DFT results

1. Na2LiAs (P63/mmc): r²SCAN shortest Li–As bond length 2.70 angstrom, Na–Na nearest-neighbor distance 2.99 angstrom
2. Y3InGa (Fmm2): r²SCAN shortest In–Ga bond length 2.90 angstrom, shortest Y–Ga bond length 2.91 angstrom, In–In nearest-neighbor distance 2.95 angstrom, shortest Y–In bond length 3.06 angstrom